Compound & System & Method & Remark & Result \\
\hline
Si(110) surface with all other sites capped by H & band of the Si-H stretch of SiH bonded to Ge and two Si (one mode per cell) at the reacting site after the step SiH4(g) → SiH3* + H* (at two bonded surface atoms (bare Ge and bare Ge)), supercell cross-section 1.3 nm² & GGA-PBEsol & the product may have lower forms & harmonic frequency 2084 cm-1 \\
dried amorphous SiO2, with strained, exposed Si and 1.4 free OH per nm² & band of the rock of CH3 bonded to Si (mixed with the antisymmetric Si-C stretch of CH3 bonded to Si; the 2nd highest in wavenumber of 3 such; 2 modes per cell) at the reacting site after the step O-H* + SiMe3(NMe2) → O-SiMe3* + HNMe2, 1.5 nm² cell & r2SCAN+rVV10 & such values missed their lab check in r2SCAN+rVV10; one small patch, and a learned potential made the glass; the product may have lower forms & intensity-weighted centroid of the harmonic frequencies 768 cm-1; harmonic vibrational frequency upon H-to-D isotopic substitution 626 cm-1 \\